We ran r2SCAN+rVV10 on HgGeSe (001) (P2_1/m) (Hg-terminated, with Hg beneath) and found that its work function is 4.14 eV.
We ran r2SCAN+rVV10 on Te2Se (Pnnm) and found that its computed monolayer bandgap E_g is 0.93 eV, its computed monolayer direct band gap is 1.13 eV and its computed energy gap of an isolated layer including spin–orbit effects is 0.79 eV.
We ran r2SCAN+rVV10 with HSE06 band edges on antisite antimony on the gallium sublattice in ordered GaSb0.75As0.25 (P-43m) (remark: further charges may be stable) and found that its unpaired electron count at charge +2 is 0.00 and its unpaired electron count at charge +1 is 1.
When cobalt at an interstitial site in C-type Dy2O3 is calculated with HSE06 (remark: 4f levels left out), the charge-state transition level (0/−) referenced to the VBM is 4.98 eV and the charge-state transition level (0/−) under the CBM is 0.50 eV.
When a statistically disordered mixed crystal of V0.75Rh0.25O2 (Pmma) is calculated with HSE06 (remark: The cell didn't keep the structure that is given, since the atoms of one kind of site moved 0.17 Å together, so its values are those of a distorted form), the computed energy band gap is 0.78 eV.
We ran r2SCAN+rVV10 on Ba8Pt3Au (R-3m) and found that its layer thickness d (between outermost atomic centres) is 3.32 Å, its strain ε of the layer when freed from the bulk is 0.3 %, its center-to-center distance between adjacent layers in the bulk is 7.45 Å and its d_min (interlayer, atom to atom) is 4.80 Å.
We ran r2SCAN+U on Fe2(SO4)3 (R-3) and found that its first-neighbor distance r(S–O) is 1.47 Å and its first-neighbor distance r(Fe–O) is 1.99 Å.
We ran r²SCAN on the (101) surface of LuTiSi (P4/nmm) (ending in half a plane of Si over Ti) and found that its magnetic moment within the atomic spheres of the uppermost Ti atoms is 0.62 μB.
When Ba2CuWO6 (001) (I4/mmm) (terminated by a half layer of Ba, with O beneath) is calculated with r²SCAN, the onset of empty surface states below the bulk CB edge is 0.16 eV and the scalar surface stress ½ Tr f (positive if tensile) is 1.0 N/m.
We ran r2SCAN with HSE06 band edges on a hafnium vacancy in HfOS (P2_13) (remark: further charges may be stable) and found that its charge-state transition level (2+/0) referenced to the VBM is 1.49 eV, its charge-state transition level (2+/0) under the CBM is 2.52 eV, its charge-state transition level (0/3−) referenced to the VBM is 1.56 eV, its charge-state transition level (0/3−) under the CBM is 2.45 eV, its charge-state transition level (3−/4−) referenced to the VBM is 1.94 eV and its charge-state transition level (3−/4−) under the CBM is 2.07 eV.
When C14H16CdN2O6 (P2_1/c) is calculated with r2SCAN+rVV10, the layer thickness d (between outermost atomic centres) is 6.62 Å, the center-to-center distance between adjacent layers in the bulk is 5.49 Å and the d_min (interlayer, atom to atom) is 1.67 Å.
We ran r2SCAN+rVV10 on the (0001) surface of LaAgTeS (R-3m) (ending in Ag over Te) and found that its surface energy γ is 0.38 J/m2.
We ran r²SCAN on Hf6FeGa2 (11-20) (P-62m) (terminated by 2 Hf, with FeGa2 beneath and, on the other side, Hf-terminated, with 2 Hf beneath) and found that its mean E_surf is 1.85 J/m2 and its average isotropic surface stress (positive = tensile) is 1.3 N/m.
We ran r2SCAN+rVV10 on a neutral tungsten vacancy in ordered W0.5Mo0.5S2 (Amm2) (W-rich) and found that its formation energy is 7.14 eV.
When Co2P3O10 (01-1) (P-1) (O-terminated, with Co2O3 beneath, from the bulk band edges) is calculated with r2SCAN+U, the valence band maximum below the vacuum level is 7.00 eV.
We ran r2SCAN+rVV10 on BiS2 (C2/m) and found that its layer exfoliation energy is 22.6 meV/Å², its per-atom exfoliation energy is 114 meV atom⁻¹ and its monolayer E_vac − E_VBM is 5.89 eV.